{"compound": "orthorhombic Hf₇TiN₄", "space_group": "Imm2", "method": "PET-MAD-S 1.6 (machine-learned potential)", "remark": "doubtful: the cell and its end members may not have kept one structure", "E_mix (ref. Ti₂N and Hf₂N, both P42/mnm) [meV/atom]": 18.51}